Q: What does PBEsol on HSE06 geometries give for La on Zr's site next to a vacancy of O in ZrSiO4 [I41/amd] (charge +2, spin 1/2, about C1 symmetry, nucleus: Zr with 8 O at 2.05 to 2.31 Å, 2.12 Å from the atom with the most spin) (remark: the defect's images may have set the spin's place)?
A: The ⁹¹Zr nuclear quadrupole coupling constant (NQCC) is -23.6 MHz and the site spin magnetisation (Voronoi-cell integration) is -0.009 electrons.